Crystal & Symmetry & Functional & Remark & Result \\
\hline
Ta$_3$Te$_2$ & I4/mmm & r²SCAN+rVV10 & - & 5d-projected electron count per Ta site in the occupied bands 4.1; centroid of the occupied Ta 5d PDOS (E$_F$ = 0) -2.71 eV; 5s-projected electron count per Te site in the occupied bands 1.8; centroid of the occupied Te 5s PDOS (E$_F$ = 0) -12.34 eV; 5p-projected electron count per Te site in the occupied bands 4.2; centroid of the occupied Te 5p PDOS (E$_F$ = 0) -4.27 eV \\
Pd$_{12}$VTe$_3$ & P4/mmm & DFT-r2SCAN & - & calculated band gap with SOC 0.00 eV \\
AlTaMn$_2$ & P4/mmm & DFT-r2SCAN & metallic, and in good metals electrons carry most of the heat & bulk-to-shear modulus ratio 1.74; compressional wave velocity 5.13 km/s; v$_t$ 2.92 km/s; average elastic wave velocity v$_m$ 3.25 km/s; Debye characteristic temperature 397 K; minimum lattice thermal conductivity κ$_{min}$ 1.0 W/(m K) \\
Ba$_2$Cu$_2$CmNbO$_8$ & P4/mmm & DFT-r2SCAN & - & electron mass m* in the basal (ab) plane 0.75 m_e; m$_e$* along c 5.9 m_e \\